Calculated properties

When titanium aluminide (space group P-6m2) is calculated with PBE (remark: without LO-TO splitting), the highest-frequency Γ mode without LO–TO splitting is 337 1/cm.